Crystal & System & Functional & Remark & Result \\
\hline
pristine β-Si$_3$N$_4$(0001) & surface Si atom (bonded to 3 N, and to C of the adsorbate; 0.2 Å below the adsorbate-free surface's top heavy atom) beside intact adsorbed Pt(MeCp)Me3, coverage 0.67 × 10¹⁴ cm⁻² & r2SCAN+rVV10 & the surface is metastable, as it has a lower form; partly dissociated, with a bond stretched by over 18%; at best metastable, as a reacted form is lower & shortest Si–N bond length 1.68 Å; longest Si–N bond length 1.81 Å; interatomic distance of the Si-C bond (substrate to adsorbate) 1.89 Å \\
bare Ir(111) & Si atom (in C4H12N2Si; bonded to 2 N, and to 2 Ir of the surface) of reacted SiH2(NMe2)2 (split into C4H12N2Si (on Ir) and 2 × H (on Ir)), coverage 0.98 per nm² & r2SCAN+rVV10 & other products may be lower & shortest Si–N bond length 1.72 Å; longest Si–N bond length 1.82 Å; shortest Si–Ir bond length to the surface 2.30 Å; maximum Si–Ir bond distance to the substrate 2.31 Å; vertical offset Δz from the highest non-H atom of the pre-adsorption surface 1.9 Å \\